First-principles data

When a neutral iron-on-nickel antisite defect (site 3 of 5) in FeNi5 (Amm2, #38) (36-atom cell) is calculated with GGA-PBEsol, the near-Fermi-level density of states (DOS, window half-width ≈ 0.4 eV) is 1.118 states/eV per atom, the spin polarisation of the electronic states near the Fermi level is -57.14 %, the total spin magnetic moment of the cell is 36.51 μ_B and the maximum local spin moment is 2.666 μ_B.
When CuTa2O6 (P-1, #2) is calculated with MACE-MPA-0 (machine-learned potential) (remark: not the ground state), the frequency of the lowest Γ-point optical mode (negative values denote imaginary frequencies) is 101.2 cm^-1.
When Zr2VPdN (P4/mmm, #123) is calculated with r2SCAN+D3(BJ)-ATM (remark: doubtful: the cells may be in different spin or electronic states, so their differences needn't come from the stated change), the near-Fermi-level density of states (DOS, window half-width ≈ 0.4 eV) is 0.811 states/eV per atom.
We ran r²SCAN on substitutional chromium on the tungsten site in hexagonal WC (P-6m2, #187) (1 in 18) and found that its substitutional energy is 1.01 eV.
We ran r2SCAN+D3(BJ) on V substituting for Ge (site 2 of 2) in Ge3N4 (P31c) (1 in 12) and found that its calculated maximum bandgap in the neighbourhood of the Fermi energy is 1.349 eV and its calculated gap between the highest occupied and lowest unoccupied levels is 0.439 eV.
We ran BLYP on a neutral titanium self-interstitial in Ti9VSi6 (P312, #149) (32-atom cell) and found that its near-Fermi-level density of states (DOS, window half-width ≈ 0.4 eV) is 0.738 states/eV per atom.
We ran AM05 on substitutional chlorine on the sulfur site (site 2 of 2) in a sheet of NiCuS4 (1 in 24) and found that its WF is 5.17 eV.
When F substituting for S in tolovkite (IrSbS) (P213) (1 in 8) is calculated with r²SCAN (remark: doubtful: the moment doesn't fit the electron count, so bands are partly filled on this k-mesh), the total spin magnetic moment of the cell is 0.851 μ_B and the maximum local spin moment is 0.175 μ_B.
When a (1 0 0) slab of Mn2CoAl2B2 (Cmmm, #65) (7.1 Å film) is calculated with HSE, the WF is 4.17 eV.
When a (1 0 0) slab of FePd2Ni6 (C2/m, #12) (10.2 Å film) is calculated with MS-PBEl, the magnetic moment is 0.93 Bohr magnetons per atom.
When a (11-20) slab of Mg2Cd3S4Se (R3m, #160) (4.1 Å film) is calculated with HSE, the average nearest-neighbor distance is 2.422 angstrom, the film thickness measured between the outermost atomic centers is 2.392 angstrom and the shortest interatomic distance d_min is 2.355 angstrom.
When Mg2Au4CuSn (R-3m, #166) is calculated with r2SCAN+SOC, the calculated bandgap energy is 0.00 eV.